Simulation summary

ordered Hg$_{0.5}$Zn$_{0.5}$Ga$_2$S$_4$ (C2), at 6 GPa | PET-OMAD-S (machine-learned potential) | volume 18.9 Å3/atom